interface between Na and BeTe (110) / r²SCAN with HSE06 band edges (remark: this method failed a lab check: a barrier's change between two contacts on one III–V crystal; this method failed a lab check: a barrier's change between two nitrides or other such compounds on Si or Ge) / n-type barrier height 0.419 eV / p-type barrier height 1.99 eV
Si3N4 (10-10) (P63/m) on Bi2GeTe4 (0001) (R-3m) / r²SCAN+rVV10 / work of separation 0.710 J/m^2 / shortest nearest-neighbor distance across the interface 2.19 Å / interfacial dipole shift 0.697 eV